Simulation summary

We ran rev-vdW-DF2 on Ta((CH3)3CN)(HN(CH3)2)(NH2) adsorbed on N-terminated ε-TaN(10-11) and found that its d(Ta_ads–N_surf), shortest is 2.15 Å, its shortest tantalum-tantalum bond from adsorbate to surface is 2.75 Å, its d(N_ads–Ta_surf), shortest is 2.07 Å, its r_max(C–C), adsorbate-internal bonds is 1.54 Å, its r_max(Ta–N), adsorbate-internal bonds is 2.23 Å and its r_max(C–N), adsorbate-internal bonds is 1.49 Å.